Within r²SCAN, the (100) surface plane of tetragonal SnZn₂GeAs₄ (No. 82) (5.7 Å film) is found to have a valence band maximum below the vacuum level of 5.11 eV.
Within PBEsol, monoclinic Y₄Si₃Ge₃ (No. 8) is found to have a formation energy from the elements of -0.80 eV atom⁻¹.